Computed values

bare Ir(111) slab, C atom (in C6H5CoO; bonded to O and Co, and to Ir of the surface) of the adsorbed product of the step CoCp(CO)2 → Co(C5H5)(CO)* + CO*, surface concentration Γ = 0.98 nm⁻² | r²SCAN on r²SCAN+rVV10 geometries (remark: the product may have lower forms) | initial-state Bader charge of C (no core hole) 0.84 e | final-state partial charge on C from Bader analysis, including the charge of the core hole 0.15 e | adsorbate's uptake of Bader electrons in response to core ionisation (overstates the charge transfer) 1.05
monoclinic HfO2, Ru_Hf center, M_tot = 1 μ_B at q = -3, M_tot = 0 μ_B at q = -4, metastable state at q = -3 | HISS (remark: one charge is never the lowest (negative U)) | mass-weighted displacement ΔQ between charge states -3 and -4 9.31 amu^½ Å | ΔR_max between charge states -3 and -4 0.95 Å
the gas-phase dissociative electron attachment e⁻ + nPrOH → CH2CH2OH + CH3⁻, parent molecule: 1-propanol | ωB97M-V//ωB97X-D3(BJ) (remark: not checked against measurements) | E_th (thermochemical, 0 K) 3.76 eV
aqueous conversion of [FeCl2(OH)(H2O)]⁻ (tetrahedral, quintet) to [FeCl2(OH)(H2O)2]⁻ (trigonal bipyramidal, quintet), atom balance closed with H2O(liq) | ωB97M-V/SMD//B3LYP-D4 with 12 explicit outer waters and a learned potential's vibrations (remark: not checked against measurements; unsure by about 10 kJ/mol) | ΔG°(25 °C) 2.0 kJ/mol
wurtzite Al0.67Sc0.33N with Ge on 18.8% of the cation sites and compensating vacancies on 6.25% of the cation sites, stress-free, one quasi-random Al20Sc16Ge9N48 cell | r²SCAN+rVV10 | effective coordination number of Al 3.9 | average bond length l_av of Al 1.902 Å | effective coordination number of Sc 4.1 | average bond length l_av of Sc 2.089 Å | effective coordination number of Ge 3.9 | average bond length l_av of Ge 1.872 Å
(Gd, Ta) co-doped monoclinic ZrO2 (P21/c) with 6.25% Gd and 6.25% Ta on the cation sites, zero stress, one Zr28Gd2Ta2O64 special quasirandom structure (SQS) | HSE06 (remark: not checked against measurements; 4f levels left out) | calculated VBM–CBM gap (counting any defect levels) 5.15 eV
GaInO4Zn (space group P2/m, No. 10), F_i-Mg_Zn complex, Ga and Zn ordered in rows, charge 0, spin 1/2, about C1 symmetry, nucleus: Zn with 5 O at 1.96 to 2.08 Å, 2.08 Å from the atom with the most spin | DD-PBE0 on HSE06 geometries (remark: a lower, rearranged state exists) | ⁶⁷Zn electric quadrupole coupling e²qQ/h -13.5 MHz | atomic spin population (Voronoi partitioning) 0.000 electrons
layered hexagonal phase of GaN containing zinc at 33.3% and tantalum at 16.7% of the cation sites, constrained to stay flat, zero stress, one Ga24Zn16Ta8N48 special quasirandom structure (SQS) | HSE06 on r²SCAN+rVV10 geometries (remark: not checked against measurements) | E_VBM − E_VBM(wurtzite), aligned at the anions -0.72 eV | CBM offset from the wurtzite phase with alignment at the anions -0.09 eV